Computed values

Formula & Space group & System & Theory & Median free path (heat carriers) [nm] & Median speed (heat carriers) [km/s] & Median lifetime (heat carriers) [ps] \\
\hline
Y$_{2}$PdO$_{4}$ & Pbca, No. 61 & T/K = 300 & r²SCAN & 22 & 3.0 & 6.9 \\
NiSiSe3 & C2/m & at 300 K & r2SCAN+rVV10 & 38 & 2.4 & 15 \\
nickel molybdate & Cmcm, No. 63 & T/K = 300 & r2SCAN+U & 43 & 2.9 & 13 \\
Ca$_{3}$NbN$_{3}$ & Cmcm, No. 63 & T/K = 300 & r²SCAN & 30 & 3.6 & 7.3 \\
ordered BaSe$_{0.25}$S$_{0.75}$ & Cmmm, No. 65 & T/K = 300 & r2SCAN+rVV10 & 72 & 1.9 & 32 \\
tantalum dioxide & I4$_{1}$/a, No. 88 & T/K = 300 & r²SCAN & 43 & 2.7 & 14 \\
MgZr2O5 & Cmcm & at 300 K & r²SCAN & 73 & 3.6 & 19 \\
Ca2SiS4 & Pnma & at 300 K & r²SCAN & 40 & 2.6 & 13 \\
Mg$_{2}$B$_{24}$C & P$\bar{4}$n2, No. 118 & T/K = 300 & r²SCAN & 38 & 6.4 & 6.5 \\
Ba2CuAsO & P21/m & at 300 K & r2SCAN+rVV10 & 27 & 2.0 & 11 \\
Gd$_{6}$IrO$_{12}$ & R$\bar{3}$, No. 148 & T/K = 600 & r²SCAN & 24 & 2.7 & 7.4 \\
Ba$_{3}$Cu$_{2}$O$_{4}$F$_{2}$ & I4/mmm, No. 139 & T/K = 300 & r²SCAN & 7.3 & 2.5 & 4.2 \\
SrHo2S4 & Pnma & at 300 K & r²SCAN & 37 & 2.2 & 11 \\
Ga$_{7}$Te$_{10}$ & R32, No. 155 & T/K = 300 & r2SCAN+rVV10 & 90 & 1.6 & 57 \\
Cr$_{4}$GeS$_{8}$ & F$\bar{4}$3m, No. 216 & T/K = 300 & r²SCAN & 130 & 3.1 & 38 \\
SrSn$_{4}$Se$_{8}$ & R$\bar{3}$m, No. 166 & T/K = 300 & r2SCAN+rVV10 & 14 & 1.5 & 8.0 \\
WC-type NbN & P-6m2 & at 600 K & r²SCAN & 150 & 4.9 & 28 \\
Co$_{2}$TeO$_{6}$ & P4$_{2}$/mnm, No. 136 & T/K = 600 & r2SCAN+U & 37 & 4.4 & 8.1 \\
manganese(III) phosphate & C2/c, No. 15 & T/K = 600 & r2SCAN+U & 17 & 3.8 & 4.1 \\
Cs2Pd3S4 & Fmmm & at 600 K & r2SCAN+rVV10 & 5.7 & 1.7 & 3.6 \\
SrAl2Se4 & Cccm & at 600 K & r2SCAN+rVV10 & 9.3 & 2.0 & 4.5 \\
Ga$_{2}$AlVO$_{6}$ & C2/c, No. 15 & T/K = 300 & r2SCAN+U & 160 & 4.0 & 34 \\
PdGeO$_{4}$ & C2/m, No. 12 & T/K = 600 & r2SCAN+rVV10 & 38 & 4.6 & 7.9 \\
GaAlS$_{3}$ & Cmc2$_{1}$, No. 36 & T/K = 300 & r2SCAN+rVV10 & 64 & 3.1 & 15 \\
perovskite CaZrS3 & Pnma & at 600 K & r²SCAN & 9.2 & 2.7 & 2.6 \\
RbSmO$_{2}$ & R$\bar{3}$m, No. 166 & T/K = 600 & r²SCAN & 6.2 & 2.5 & 3.0 \\
Ba$_{4}$Mn$_{3}$O$_{10}$ & Cmce, No. 64 & T/K = 600 & r2SCAN+U & 10 & 2.6 & 4.0 \\
Ca2FeTaO6 & P21/c & at 300 K & r2SCAN+U & 31 & 3.3 & 7.6 \\
Sr$_{2}$SnSbAs & P2$_{1}$/m, No. 11 & T/K = 300 & r2SCAN+rVV10 & 28 & 1.6 & 16 \\
MnScInS$_{4}$ & Imma, No. 74 & T/K = 300 & r²SCAN & 120 & 2.8 & 33 \\
gillardite (Cu$_{3}$Ni(OH)$_{6}$Cl$_{2}$) & - & T/K = 300 & r2SCAN+U & 42 & 3.0 & 13 \\
SrMgZnF$_{6}$ & P$\bar{3}$1c, No. 163 & T/K = 300 & r²SCAN & 18 & 2.8 & 6.6 \\